First-principles data

Calculations on the Tc(Al) defect in wurtzite AlN (charge -2, spin 2, about Cs symmetry, nucleus: Al with 4 N at 1.82 to 1.91 Å, 3.33 Å from the atom with the most spin, mean of 2 alike) with PBEsol on HSE06 geometries (remark: the isotropic part lacks core polarization) yield an isotropic component of the aluminum-27 hyperfine interaction of 4.62 MHz and a ²⁷Al dipolar hyperfine coupling b (A_∥ = a_iso + 2b) of 0.43 MHz.
Calculations on a Ca(Al)-La(Al) pair in corundum (Al2O3) (charge 0, spin 1/2, about C1 symmetry, nucleus: Al with 6 O at 1.86 to 1.99 Å, 1.86 Å from the atom with the most spin) with r2SCAN on HSE06 geometries (remark: the isotropic part lacks core polarization) yield an isotropic component of the aluminum-27 hyperfine interaction of -10.8 MHz and a ²⁷Al dipolar hyperfine coupling b (A_∥ = a_iso + 2b) of 0.61 MHz.